Computed values

Q: What does MACE-MPA-0 (machine-learned potential) give for a neutral La-on-Mn antisite in LaMnSi [P4/nmm] (24-atom cell, from the pure elements)?
A: The defect formation enthalpy ΔHf is 2.43 eV.

Task: estimate the DFT (PBEsol) result for a (110) film of Ti2TaMo3 (about 9 Å thick, with Nb for the outermost Ti).
Answer: N(E) within ~0.2 eV of EF 0.877 states/eV per atom

Task: estimate the GFN1-xTB (tight binding) result for a neutral sulfur vacancy (V_S) (site 4 of 4) in monoclinic ZrW2MoS8 (zirconium tungsten molybdenum sulfide) [Cm, No. 8] (24-atom cell) (remark: doubtful: it relaxed to a cell whose proportions differ from the given one's by over 8%).
Answer: N(E) within ~0.4 eV of EF 0.394 states/eV per atom

Q: What does MVS give for a (11-20) film of Zr3O (about 11 Å thick, with Ti for the outermost Zr)?
A: The computed Eg is 0.00 eV.

Q: What does DFT (PBEsol) give for a neutral O vacancy (site 3 of 4) in Lu2ZnO4 [C2/m] (28-atom cell)?
A: The computed largest eigenvalue gap in the neighborhood of the Fermi level is 2.267 eV and the computed HOMO-LUMO energy gap ΔEHL is 2.267 eV.

Task: estimate the rVV10 result for a freestanding sheet of monoclinic Sb2CrS6 [C2/m, No. 12] (2 layers).
Answer: net spin moment 0.24 μ_B/atom

Q: What does HSE06 hybrid DFT give for a substitutional arsenic impurity at the germanium site (As_Ge) (site 3 of 3) in monoclinic Rh4Ge3Si [Pm, No. 6] (1 in 12)?
A: The N(E) within ~0.4 eV of EF is 0.280 states/eV per atom.

Task: estimate the vdW-DF3-opt2 result for a neutral hafnium vacancy (V_Hf) (3-fold site) in hexagonal Hf3SnN2 (hafnium tin nitride) [P63/mmc, No. 194] (36-atom cell).
Answer: N(E) within ~0.4 eV of EF 0.354 states/eV per atom

Q: What does DFT (PBEsol) give for a neutral nickel vacancy (V_Ni) (site 3 of 4) in monoclinic Y3Ni8Ag intermetallic [Cm, No. 8] (36-atom cell) (remark: doubtful: it relaxed to a cell whose proportions differ from the given one's by over 8%)?
A: The N(E) within ~0.4 eV of EF is 0.838 states/eV per atom.

Q: What does HSE06 hybrid DFT give for a substitutional gold impurity at the niobium site (Au_Nb) in trigonal Ba3SrNb2O9 (barium strontium niobium oxide) [P-3m1, No. 164] (1 in 4)?
A: The lattice parameter along the a axis is 5.927 Å, the c is 7.588 Å, the ⟨d⟩ from the doped site to its 3 NNs is 1.942 Å and the volumetric strain based on volume per atom is -1.575 %.

Task: estimate the DFT-LDA result for orthorhombic WAl3 intermetallic [Fmmm, No. 69].
Answer: N(E) within ~0.4 eV of EF 0.647 states/eV per atom

Task: estimate the MS-B86bl result for a neutral selenium vacancy (V_Se) (next to 3 Cu and 1 Pd) in orthorhombic PdCu2Se4 (palladium copper selenide) [Imma, No. 74] (28-atom cell).
Answer: N(E) within ~0.4 eV of EF 0.583 states/eV per atom

Task: estimate the r2SCAN+rVV10 result for a neutral phosphorus vacancy (Vac_P) in triclinic VPO4F [P-1, No. 2] (28-atom cell).
Answer: total spin magnetic moment of the cell 1 Bohr magnetons and largest single-site spin moment (m_max) 0.423 Bohr magnetons

Task: estimate the r2SCAN meta-GGA result for a substitutional lithium impurity at the gold site (Li_Au) in monoclinic La6AuGa intermetallic [C2/m, No. 12] (1 in 4).
Answer: substitution energy E_sub 1.63 eV

Task: estimate the r2SCAN meta-GGA result for a substitutional nickel impurity at the copper site (Ni_Cu) in monoclinic MnCo2CuN (manganese cobalt copper nitride) [P2/m, No. 10] (1 in 6).
Answer: substitution energy E_sub -0.11 eV

Q: What does DFT (PBEsol) give for trigonal Zr3MoAl2N2 (zirconium molybdenum aluminum nitride) [P3m1, No. 156]?
A: The N(E) within ~0.2 eV of EF is 0.377 states/eV per atom, the shear modulus (VRH average) is 103.4 GPa, the VRH Young's modulus is 255.0 GPa, the single-crystal elastic constant C11 is 281.3 GPa, the single-crystal elastic constant C12 is 85.59 GPa and the single-crystal elastic constant C13 is 106.7 GPa.

Task: estimate the HSE06 hybrid DFT result for tetragonal Zr5Ni3 intermetallic [P-4m2, No. 115] (remark: doubtful: it includes the strain energy of another functional's geometry).
Answer: E_form -0.05 eV atom⁻¹

Q: What does r2SCAN meta-GGA give for ZrZn3 [P63/mmc]?
A: The N(E) within ~0.4 eV of EF is 0.376 states/eV per atom.

Task: estimate the HISS result for the (11-20) surface plane of rhombohedral Ca3La2 intermetallic [R-3m, No. 166] (3.7 Å film).
Answer: electron work function 2.94 eV

Q: What does TPSS give for tetragonal Ag4In intermetallic [I4/m, No. 87]?
A: The E_form is -0.05 eV atom⁻¹.

Task: estimate the r2SCAN+rVV10 result for a freestanding sheet of monoclinic SnGeS2Se2 [P21/m, No. 11] (4 layers).
Answer: directionally averaged hole effective mass (harmonic mean) 0.440 m_e

Q: What does optB88-vdW give for a substitutional gallium impurity at the magnesium site (Ga_Mg) (site 1 of 4) in tetragonal Mg9In2Al intermetallic [P4/mmm, No. 123] (1 in 36)?
A: The N(E) within ~0.4 eV of EF is 0.395 states/eV per atom.

Task: estimate the r2SCAN meta-GGA result for the (10-10) surface plane of hexagonal ZrCu2Sn intermetallic [P63/mmc, No. 194] (7.4 Å film).
Answer: surface energy γ 1.80 J/m^2

Task: estimate the r2SCAN meta-GGA result for cubic Laves phase YCo2 [Fd-3m].
Answer: N(E) within ~0.4 eV of EF 0.846 states/eV per atom, spin polarization P close to the Fermi level -58.47 % and largest single-site spin moment (m_max) 1.414 Bohr magnetons

Task: estimate the HISS result for tetragonal Au2Cu intermetallic [I4/mmm, No. 139] (remark: doubtful: the cells may differ in a second way, such as a distortion that only some of them made, so their differences needn't come from the stated change).
Answer: N(E) within ~0.4 eV of EF 0.222 states/eV per atom

Q: What does r2SCAN meta-GGA give for rhombohedral Ga2Al2BAs5 (11-20) [R3m, No. 160] (3.9 Å film)?
A: The EA is 3.72 eV.

Q: What does DFT-LDA give for the (11-20) surface plane of hexagonal Li2S (lithium sulfide) [P63/mmc, No. 194] (3.9 Å film) (remark: doubtful: it includes the strain energy of another functional's geometry)?
A: The surface energy γ is 0.49 J/m^2.

Task: estimate the MACE-MPA-0 (machine-learned potential) result for a neutral copper vacancy (V_Cu) (next to 10 Au and 2 Cu) in orthorhombic Au13Cu3 intermetallic [Amm2, No. 38] (32-atom cell, Cu-rich).
Answer: defect formation enthalpy ΔHf 0.50 eV

Task: estimate the r2SCAN+SOC result for a neutral calcium vacancy (V_Ca) (8-fold site) in monoclinic Ca2PtGe2 (calcium platinum germanide) [C2/m, No. 12] (30-atom cell, from the pure elements) (remark: doubtful: it includes the strain energy of another functional's geometry).
Answer: defect formation enthalpy ΔHf 3.12 eV

Task: estimate the SOGGA result for monoclinic Na5AuBr2Cl2 [C2/m, No. 12] (remark: doubtful).
Answer: electron band mass 0.57 m_e

Task: estimate the DFT (PBEsol) result for tetragonal Ba4Sr3CaBi4 intermetallic [I-42m, No. 121] (remark: doubtful: the cell and its end members may not have kept one structure).
Answer: E_mix (ref. BaCaBi and BaSrBi, both P4/nmm) 5.867 meV atom⁻¹

Q: What does DFT (PBEsol) give for neutral interstitial hydrogen (H_i) in monoclinic Zn6S5Se [Cm, No. 8] (36-atom cell) (remark: doubtful: the moment doesn't fit the electron count, so bands are partly filled on this k-mesh)?
A: The total spin magnetic moment of the cell is 0.894 Bohr magnetons and the largest single-site spin moment (m_max) is 0.125 Bohr magnetons.